Calculated properties

Hf2Ga3 on a gallium arsenide (110) substrate was studied in r²SCAN with HSE06 band edges (remark: this method failed its lab check), where its φ_Bn equals 0.45 eV and its φ_Bp equals 0.78 eV.